r²SCAN run on SrCaN (R3m) finished: magnetic moment per atom = 0.00 μB per atom
PBEsol run on CoAuSn2 (P-3m1) finished: magnetic moment per atom = 0.00 μB per atom
r²SCAN run on BaIn6 (I4/mmm) finished: magnetic moment per atom = 0.00 μB per atom
r²SCAN+rVV10 run on YZrSn (P4/nmm) finished: magnetic moment per atom = 0.00 μB per atom